Simulation summary

At the r²SCAN+rVV10 level, AgIn2AsTe2 (I-4m2) shows a Debye mean of the sound speeds of 1.88 km/s, a highest sound speed in any direction of 3.68 km/s, a lowest sound speed in any direction of 1.32 km/s, an acoustic impedance of a polycrystal of 20.5 MRayl and a least lattice thermal conductivity at 300 K by Cahill's model of 0.37 W/(m K). According to HSE06+D3, Cd4ZnS5 (R3m) has a net moment of 0.00 μB/atom. At the DFT (PBEsol) level, Y6BeSe5 (C2/m) shows a phonon-limited resistivity at 300 K of 33.7 μΩ cm. According to r2SCAN meta-GGA, SrAg2SnS4 (I222) has a shear modulus of 15 GPa and a Young's modulus of 41 GPa.